Simulation summary

| Formula | Space group | Case | Method | Remark | Result |
|---|---|---|---|---|---|
| Ca-substituted polar orthorhombic HfO$_2$ with Ca on 6.25% of cation sites and 3.12% of the O sites vacant to compensate it | - | (001) layer biaxially strained by 0%, one Hf$_{30}$Ca$_2$O$_{62}$ quasirandom cell, no configurational averaging | DFT (PBEsol) | not checked against measurements | lattice constant a 5.238 Å; lattice constant b 5.022 Å; lattice constant c 5.083 Å |
| Si | Fd-3m | Sn on Si's site at the 90° Shockley partial, Burgers vector 1/6⟨112⟩, line along ⟨110⟩, glide plane (111), core structure: glide set, with the double-period reconstruction, one defect per 15.4 Å of line | DFT (r2SCAN) | this method missed its lab check | binding energy to the dislocation (positive if they attract, charge 0) 0.50 eV |